First-principles data

Calculations on a (001)-oriented surface of ZnCu₂SiTe₃S in Cm with r2SCAN+rVV10 yield a γ_surf of 0.54 J/m2.
Calculations on Cu3In in P63/mmc with r²SCAN yield a magnetic moment of 0.00 Bohr magnetons per atom.
Calculations on alpha-VAg₃O₄ with r2SCAN+rVV10 yield a hole effective mass in the heaviest direction of 2.82 mₑ, a splitting between the top two valence bands at the VBM of 0.71 eV, a minimum splitting between the top two valence bands near the VBM of 0.40 eV and an absolute VBM offset between spin channels of 0.00 eV.
Calculations on Mo₃S₃Br in R3̄ with G0W0@r2SCAN yield a G0W0 quasiparticle lifetime of electrons 2 eV above the Fermi level of 6.2 fs, an inelastic mean free path (IMFP) of 2 eV electrons from G₀W₀ of 0.9 nm, an inelastic mean free path (IMFP) of 5 eV electrons from G₀W₀ of 0.3 nm, an inelastic lifetime τ of 2 eV holes in the G0W0 approximation of 3.1 fs and a hole IMFP at 2 eV (G0W0) of 0.4 nm.
With Boltzmann equation in r2SCAN, with In's mass set to 45, we obtain for InSc₃S₆ in R3 (temperature: 300, mass of: In, mass: 45.0) a wave-like tunneling fraction of the lattice thermal conductivity at 300 K from the Boltzmann transport equation in r2SCAN with the mass of one element altered of 8.52 %, a four-phonon contribution to the total scattering rate of heat-carrying phonons at 300 K with one element's mass modified (BTE, r2SCAN) of 6.2 %, a κ-weighted median phonon MFP at 300 K with mass substitution on one element (Boltzmann transport, r2SCAN meta-GGA) of 30.2 nm, a κph,a (300 K, r2SCAN BTE, modified mass for one atomic species) of 3.89 W/m·K, a κL along b at 300 K (r2SCAN, phonon BTE, modified mass for one element) of 3.89 W/m·K and a phonon thermal conductivity in the c direction at 300 K from the BTE with r2SCAN force constants and one element assigned a different mass of 4.88 W/m·K.
With r²SCAN, we obtain for HgAg₂SiTe₃Se in Cm a r2SCAN electron-phonon coupling constant λ at a doping of 0.05 holes per atom of 0.335, a r2SCAN ωln for hole doping of 0.05 per atom of 5.4 meV, an anisotropic Tc at a doping of 0.05 holes per atom (r2SCAN) of 0.0 K and a SC transition temperature (r2SCAN, hole-doped, 0.05 h⁺/atom) of 0.0 K.
With r²SCAN, we obtain for a (103)-oriented surface of Ni₂ScSi₂ in I4/mmm (spin-paired calculation) a workfunction of 4.43 eV.
Calculations on LaYO2(O2) in P21/m with r2SCAN0 yield a theoretical band gap of 6.37 eV.
Calculations on NiSn(BO3)2 in R-3 with r2SCAN+U with the gap of HSE06, with independent particles yield a k (film, λ = 365 nm) of 0.00 and an optical constant n of the film at a wavelength of 365 nm of 1.89.
Calculations on Bi₄ZnLa₂ in P4̄m2 with r²SCAN yield a ratio of the second-largest to the largest principal plasma energy of 1, an α_sol (flat surface) of 47 %, a luminous transmittance in daylight (10 nm film) of 25 %, a −ε′/ε″ (633 nm) of 0.00, a reflectivity at 633 nm of 47 % and a 633 nm reflectivity contrast between light polarizations of 0 points.
Calculations on NiAs-type TiAs with r2SCAN, intrinsic part, bands filled at 300 K yield an unconventional spin Hall conductivity (r²SCAN, spin polarisation along the spin flow) of 19 ħ/e S/cm and a σSH (r2SCAN) of -143 ħ/e S/cm.
Calculations on ZnGeAsP in I212121 (temperature: 600, bands: hse06, doping: 20) with Boltzmann transport at a constant relaxation time (r2SCAN's bands fitted to HSE06's, with spin-orbit coupling) yield a S (p-type, 10²⁰ cm⁻³, 600 K, constant τ) of 198 uV/K, a hole m*_cond at p = 10²⁰ cm⁻³ and 600 K of 0.47 mₑ, a Fermi surface complexity factor at 600 K for a hole concentration of 10²⁰ cm⁻³ of 3.2, a peak thermoelectric power factor (PF) for holes at 600 K with a constant relaxation time of 10 fs of 33.9 μW/(cm K²), a p-type PF_max (best axis, 600 K, τ = 10 fs) of 35.1 μW/(cm K²) and a ratio of the maximum p-type power factor along the best axis to the worst-axis power factor at the same carrier concentration and 600 K of 1.1.
With r2SCANh, we obtain for SnIn₂CdAs₄ in I4̄2m an enthalpy of formation of -0.32 eV/atom.
With HSE06, we obtain for Ca2Zr3O8 in C2/m a κL along the highest-κL direction (BTE, HSE06, 300 K) of 7.42 W/m·K.
Calculations on ZnBeO2 in I-42d with AMSET without the carriers' screening of phonons (r2SCAN's bands fitted to HSE06's, with spin-orbit coupling) yield a ratio of POP to total scattering rate for holes in the pristine crystal at T = 900 K of 97 %, an AMSET peak σS² along the most favorable axis divided by σS² along the least favorable axis at equal p-type doping and 900 K of 1.3, a doping-optimised p-type AMSET power factor along the most favourable axis at 900 K of 6.5 μW/(cm K²), an AMSET electrical conductivity at 900 K for a hole concentration of 10¹⁹ cm⁻³ of 1 S/cm and an AMSET carrier mobility at a p-type doping level of 10¹⁹ cm⁻³ and T = 900 K of 1 cm2/V·s.
Calculations on a (211)-oriented surface of Sn₂Co in I4/mcm with r²SCAN yield a workfunction of 4.38 eV.